DFT results

Task: estimate the GLLB-SC result for C6Si5Sn [No. 25].
Answer: calculated E_gap 1.80 eV

Task: estimate the DFT (LDA) result for HfPt5Al [P4/mmm].
Answer: calculated E_gap 0.00 eV

Task: estimate the HISS+SOC result for GaOSe2Y [No. 129] (with the lattice vectors of YInOSe2).
Answer: calculated E_gap 1.86 eV

Task: estimate the DFT-HSE06 result for GeNiY [No. 194].
Answer: calculated E_gap 0.00 eV

Task: estimate the DFT-r2SCAN result for Cd2MgS6Zn3 [No. 156].
Answer: calculated E_gap 1.98 eV

Q: What does DFT-HSE06 give for BrCl5Cs2Pb2 [No. 8]?
A: The calculated E_gap is 4.03 eV.

Q: What does DFT-HSE06 give for Ba2CaNbO6 [No. 12] (under uniaxial strain of -4.5% in the [100] direction)?
A: The calculated E_gap is 0.00 eV.

Q: What does HISS give for HgNi [No. 221] ((001) biaxial strain, ε = -2.25%)?
A: The calculated E_gap is 0.00 eV.

Q: What does r2SCAN+SOC give for Hf3OTa [No. 221] (under uniaxial strain of +4.5% in the [110] direction)?
A: The calculated E_gap is 0.00 eV.

Task: estimate the DFT-HSE06 result for Cl6Cs2RbRh [No. 225] ([110]–[001] shear strain: +4.5%).
Answer: calculated E_gap 3.50 eV

Q: What does sX-LDA give for MgSe3Zn2 [No. 156]?
A: The calculated E_gap is 2.43 eV.

Q: What does PBEsol+DMFT give for CaIrLaRuSn2 [No. 25]?
A: The calculated E_gap is 0.00 eV.